Calculated properties

We ran r²SCAN on sulvanite-type VCu$_{3}$Se$_{4}$ and found that its calculated largest E$_{g}$ near the Fermi energy is 0.995 eV and its calculated gap between the highest occupied and lowest unoccupied levels is 0.995 eV. When the point defect Cu$_\text{i}^{×}$ in SnCuAsS$_{4}$ in Imma (28-atom cell) is calculated with HSE, the calculated gap between the highest occupied and lowest unoccupied levels is 0.000 eV.